Calculated properties

compound	space group	case	functional	result
LuAuGe	P63mc	on the lattice of LaAuGe	PBEsol	average nearest-neighbour interatomic distance 2.793 Å; mean distance d_avg of the 12 nearest atoms from the Lu site 3.271 Å
ordered Cd0.5Zn0.5Te	P-4m2	on the lattice of HgZnTe2	PBEsol	average nearest-neighbour interatomic distance 2.691 Å; mean distance d_avg of the 4 nearest atoms from the Cd site 2.801 Å
TiMoN2	Imm2	-2.4% biaxial strain in the (001) plane, other dimensions held	r2SCAN	average nearest-neighbour interatomic distance 2.111 Å; min. Ti–1NN distance 2.097 Å; longest center-to-vertex distance in the Ti coordination polyhedron 2.141 Å
NaSn	P4/mmm	on the lattice of NaBi	PBEsol	average nearest-neighbour interatomic distance 3.387 Å; mean distance d_avg of the 12 nearest atoms from the Sn site 3.401 Å
A15 Mo3Ga	-	on the lattice of Mo3Al	PBEsol	average nearest-neighbour interatomic distance 2.533 Å; mean distance d_avg of the 12 nearest atoms from the Ga site 2.751 Å
fluorite-type AuIn2	-	+1% uniaxial strain along [001], other dimensions held	PBEsol	average nearest-neighbour interatomic distance 2.843 Å; min. Au–1NN distance 2.843 Å; longest center-to-vertex distance in the Au coordination polyhedron 2.843 Å
Rh2CuAl	P4/mmm	on the lattice of Pt2CuAl	PBEsol	average nearest-neighbour interatomic distance 2.634 Å; mean distance d_avg of the 12 nearest atoms from the Rh site 2.685 Å
fcc Cu	-	-2.25% biaxial strain in the (001) plane, other dimensions held	PBEsol	average nearest-neighbour interatomic distance 2.462 Å; min. Cu–1NN distance 2.462 Å; longest center-to-vertex distance in the Cu coordination polyhedron 2.491 Å
NbIr	Pmma	on the lattice of WIr	PBEsol	average nearest-neighbour interatomic distance 2.687 Å; mean distance d_avg of the 12 nearest atoms from the Nb site 2.757 Å
ordered AlP0.5As0.5	P3m1	+3.6% biaxial strain in the (0001) plane, other dimensions held	PBEsol	average nearest-neighbour interatomic distance 2.442 Å; min. P–1NN distance 2.405 Å; longest center-to-vertex distance in the P coordination polyhedron 2.461 Å
GeSiO4	I41/a	on the lattice of ZrSiO4	PBEsol	average nearest-neighbour interatomic distance 1.765 Å; mean distance d_avg of the 8 nearest atoms from the Ge site 2.176 Å
rutile SnO2	-	+3% biaxial strain in the (001) plane, other dimensions held	PBEsol	average nearest-neighbour interatomic distance 2.089 Å; min. Sn–1NN distance 2.089 Å; longest center-to-vertex distance in the Sn coordination polyhedron 2.139 Å
AlBN2	P-4m2	+4.5% shear strain between [001] and [100]	r2SCAN	average nearest-neighbour interatomic distance 1.692 Å; min. Al–1NN distance 1.818 Å; longest center-to-vertex distance in the Al coordination polyhedron 1.852 Å
ordered GaP0.5As0.5	I-42d	on the lattice of In2PAs	PBEsol	average nearest-neighbour interatomic distance 2.570 Å; mean distance d_avg of the 4 nearest atoms from the Ga site 2.591 Å
ordered Cd0.5Zn0.5Se	P-4m2	-3% uniaxial strain along [001], other dimensions held	PBEsol	average nearest-neighbour interatomic distance 2.475 Å; min. Zn–1NN distance 2.435 Å; longest center-to-vertex distance in the Zn coordination polyhedron 2.435 Å
ZrWC	P3m1	on the lattice of TiWC	PBEsol	average nearest-neighbour interatomic distance 2.103 Å; mean distance d_avg of the 3 nearest atoms from the Zr site 2.177 Å
Cu3NbSe4	P-43m	on the lattice of Cu3NbS4	PBEsol	average nearest-neighbour interatomic distance 2.393 Å; mean distance d_avg of the 4 nearest atoms from the Se site 2.401 Å
L12 YPt3	Pm-3m	+2% biaxial strain in the (001) plane, other dimensions held	PBEsol	average nearest-neighbour interatomic distance 2.901 Å; min. Pt–1NN distance 2.901 Å; longest center-to-vertex distance in the Pt coordination polyhedron 2.930 Å
AuInBi	P4/nmm	on the lattice of AuInSb	r2SCAN	average nearest-neighbour interatomic distance 2.871 Å; mean distance d_avg of the 4 nearest atoms from the Bi site 3.017 Å
ordered In0.5Ga0.5SbN2	I-4	on the lattice of InGaAl2N4	PBEsol	average nearest-neighbour interatomic distance 1.890 Å; mean distance d_avg of the 4 nearest atoms from the Sb site 2.045 Å
2H-Si	-	+2.25% shear strain between [1-100] and [11-20]	PBEsol	average nearest-neighbour interatomic distance 2.339 Å; min. Si–1NN distance 2.339 Å; longest center-to-vertex distance in the Si coordination polyhedron 2.365 Å
ZrGa2Al	Fm-3m	on the lattice of ZrCu2Al	PBEsol	average nearest-neighbour interatomic distance 2.672 Å; mean distance d_avg of the 8 nearest atoms from the Ga site 2.672 Å
ordered InP0.5Sb0.5	R3m	on the lattice of In2PAs	PBEsol	average nearest-neighbour interatomic distance 2.531 Å; mean distance d_avg of the 4 nearest atoms from the Sb site 2.679 Å
ScInN2	P4/mmm	-3% biaxial strain in the (001) plane, other dimensions held	PBEsol	average nearest-neighbour interatomic distance 2.204 Å; min. N–1NN distance 2.204 Å; longest center-to-vertex distance in the N coordination polyhedron 2.300 Å